{"formula": "ZnBe3O4", "sg": "Amm2", "xc": "DFT (PBEsol)", "volume [Å³ per atom]": 8.4}
{"formula": "Pt3Co2Fe", "sg": "C2/m", "xc": "PET-OMat-S (machine-learned potential)", "volume [Å³ per atom]": 13.7}
{"formula": "TiBa3O5", "sg": "I4/mcm", "xc": "DFT (PBE)", "volume [Å³ per atom]": 18.3}
{"formula": "AlBiSc2O6", "sg": "R3", "xc": "DFT (PBEsol)", "volume [Å³ per atom]": 11.8}